First-principles data

GGA-PBE run on rocksalt columbium carbide (#225) finished: modulus of rigidity (G) = 205 GPa, Young's modulus = 502 GPa; vs experimental value: shear modulus 182 GPa, Young's modulus 580 GPa
r²SCAN run on NiYb2H (#63) finished: E_f = -0.4 eV atom⁻¹
r²SCAN run on AlB2-type titanium diboride finished: total magnetic moment per atom = 0.0 μ_B/atom
evGW0 run on BeK4P2 (#166) finished: calculated electronic band gap = 2.6 eV